Simulation summary

Task: estimate the r2SCAN+rVV10 with HSE06 band edges result for Li substituting for Zn (Li_{Zn}) in chalcopyrite ZnSiSb₂.
Answer: acceptor level (0/-1) above E_v 0.01 eV and acceptor level (0/-1) below E_c 1.16 eV

Q: What does r²SCAN give for Li on Al's site next to O on N's site in wurtzite AlN (P63mc)?
A: The donor level (+1/0) above E_v is 0.09 eV and the acceptor level (0/-1) above E_v is 0.78 eV.

Task: estimate the DD-RSH-CAM result for interstitial H (Hᵢ) in BaGaF₅ (barium gallium fluoride) (P2₁2₁2₁).
Answer: transition level (+1/-1) above E_v 9.02 eV and transition level (+1/-1) below E_c 3.43 eV

Q: What does r2SCAN with HSE06 band edges give for Ta vacancy in Zn2TaN3 (Cmc21) (remark: further charges may be stable)?
A: The donor level (+1/0) above E_v is 2.31 eV, the donor level (+1/0) below E_c is 1.19 eV, the acceptor level (0/-1) above E_v is 2.55 eV, the acceptor level (0/-1) below E_c is 0.94 eV, the transition level (-1/-3) above E_v is 2.67 eV and the transition level (-1/-3) below E_c is 0.83 eV.

Task: estimate the HSE result for a pair made of interstitial H and Y substituting for Ca (Hᵢ–Y_{Ca}) in alpha-calcium difluoride (remark: the host may rearrange around Y_Ca–H_i(-1); the host may rearrange around Y_Ca–H_i(-2)).
Answer: double acceptor level (-1/-2) above E_v 9.40 eV and double acceptor level (-1/-2) below E_c 0.05 eV

Task: estimate the HSE result for P substituting for Si (P_{Si}) in Zn₂SnSiAs₄ (I4̄).
Answer: donor level (+1/0) above E_v 1.29 eV and donor level (+1/0) below E_c 0.08 eV

Task: estimate the r2SCAN with HSE06 band edges result for vanadium substituting for Cu in Cu₂Al₂Se₃S (C2).
Answer: double donor level (+2/+1) above E_v 0.29 eV, double donor level (+2/+1) below E_c 2.17 eV, donor level (+1/0) above E_v 1.76 eV and donor level (+1/0) below E_c 0.70 eV

Task: estimate the HSE result for P vacancy in Zn2P2S6 (C2/m).
Answer: donor level (+1/0) above E_v 1.89 eV, donor level (+1/0) below E_c 1.29 eV, acceptor level (0/-1) above E_v 1.91 eV, acceptor level (0/-1) below E_c 1.27 eV, transition level (-1/-3) above E_v 2.12 eV and transition level (-1/-3) below E_c 1.05 eV

Task: estimate the r2SCAN with HSE06 band edges result for the S vacancy (V_{S}) in MgZnS₂ (magnesium zinc sulfide) (P4̄m2) (remark: further charges may be stable).
Answer: transition level (+2/0) above E_v 2.02 eV, transition level (+2/0) below E_c 1.79 eV, acceptor level (0/-1) above E_v 3.45 eV and acceptor level (0/-1) below E_c 0.36 eV

Task: estimate the HSE result for Zr substituting for La (Zr_{La}) in rubidium lanthanum tungstate (C2/m) (remark: further charges may be stable).
Answer: transition level (+1/-1) above E_v 4.41 eV, transition level (+1/-1) below E_c 0.79 eV, transition level (-1/-3) above E_v 4.50 eV and transition level (-1/-3) below E_c 0.70 eV

Q: What does HSE give for Nb substituting for W (Nb_{W}) in TmAcWO₆ (thulium actinium tungsten oxide) (P312) (remark: 4f levels left out)?
A: The transition level (+1/-1) above E_v is 1.17 eV and the transition level (+1/-1) below E_c is 3.51 eV.

Task: estimate the r2SCAN with HSE06 band edges result for Ni substituting for Zn (Ni_{Zn}) in AgZn₂AlS₄ (silver zinc aluminum sulfide) (I4̄2m).
Answer: donor level (+1/0) above E_v 0.45 eV, donor level (+1/0) below E_c 2.64 eV, acceptor level (0/-1) above E_v 2.20 eV and acceptor level (0/-1) below E_c 0.89 eV